the Σ59 (553)[1-10] symmetric tilt grain boundary in rock-salt TiC was studied in DFT-r2SCAN, where its shortest C-C distance equals 1.36 Å, its shortest C-Ti distance equals 2.01 Å and its shortest Ti-Ti distance equals 2.59 Å.
the Σ19 (331)[1-10] symmetric tilt grain boundary in diamond-cubic C was studied in DFT-r2SCAN, where its shortest C-C distance equals 1.47 Å.
the (21-33) twin boundary in WC-type WC was studied in DFT-r2SCAN, where its shortest C-C distance equals 1.54 Å, its shortest C-W distance equals 2.11 Å and its shortest W-W distance equals 2.61 Å.